Calculations on Hg₄Ag₅P₈Cl₅ (space group C2/m, No. 12) with a photodiode's simulation (drift-diffusion, with HSE06's gap and carriers and r²SCAN+rVV10's spectrum) yield a η × f_3dB of 0.00 GHz. Calculations on KSbP₂Se₆ (space group P2₁, No. 4) with a photodiode's simulation (drift-diffusion, with HSE06's gap and carriers and r²SCAN+rVV10's spectrum) yield a η × f_3dB of 0.00 GHz. With a photodiode's simulation (drift-diffusion, with HSE06's gap and AMSET on r²SCAN's bands), we obtain for MgNa₂SiO₄ (space group Pc, No. 7) a η × f_3dB of 0.00 GHz. Calculations on beta-Ge3N4 (space group P63/m) with a photodiode's simulation (drift-diffusion, with HSE06's gap and AMSET on r²SCAN's bands) yield a η × f_3dB of 0.00 GHz and a quantum efficiency η at λ = 355 nm of 0.00 %. Calculations on Zn₄Se₃S (space group P4̄3m, No. 215) with a photodiode's simulation (drift-diffusion, with HSE06's gap and AMSET on r²SCAN's bands) yield a η × f_3dB of 0.00 GHz and a quantum efficiency η at λ = 580 nm of 0.00 %. Calculations on InSe₃ (space group P1, No. 1) with a photodiode's simulation (drift-diffusion, with HSE06's gap and carriers and r²SCAN+rVV10's spectrum) yield a η × f_3dB of 0.00 GHz and a quantum efficiency η at λ = 980 nm of 0.00 %. Calculations on zinc-blende ZnTe with a photodiode's simulation (drift-diffusion, with HSE06's gap and AMSET on r²SCAN's bands) yield a η × f_3dB of 0.00 GHz and a quantum efficiency η at λ = 630 nm of 0.00 %. With a photodiode's simulation (drift-diffusion, with HSE06's gap and AMSET on r²SCAN's bands), we obtain for barium tetragermanate-type BaSi₄O₉ (space group P321, No. 150) a η × f_3dB of 0.00 GHz and a quantum efficiency η at λ = 193 nm of 0.00 %. With a photodiode's simulation (drift-diffusion, with HSE06's gap and AMSET on r²SCAN's bands), we obtain for high-temperature barium metasilicate a η × f_3dB of 0.00 GHz and a quantum efficiency η at λ = 266 nm of 0.00 %. With a photodiode's simulation (drift-diffusion, with HSE06's gap and AMSET on r²SCAN's bands), we obtain for Hf₃Ba₄O₁₀ (space group I4/mmm, No. 139) a η × f_3dB of 0.00 GHz and a quantum efficiency η at λ = 355 nm of 0.00 %. Calculations on FePS (space group P21/c) with a photodiode's simulation (drift-diffusion, with HSE06's gap and carriers and r²SCAN's spectrum) yield a η × f_3dB of 0.00 GHz.